Simulation summary

| formula | space group | functional | result |
|---|---|---|---|
| ordered Ba<sub>0.5</sub>Sr<sub>0.5</sub>ZrO<sub>3</sub> | Pmn2<sub>1</sub> | PBE | average bond length from Ba to its 8 closest atoms 2.885 Å |
| ordered Ba<sub>1.5</sub>Sr<sub>0.5</sub>HgBi<sub>2</sub> | Cm | PBEsol | average bond length from Ba to its 8 closest atoms 3.569 Å; average bond length from Sr to its 8 closest atoms 3.531 Å |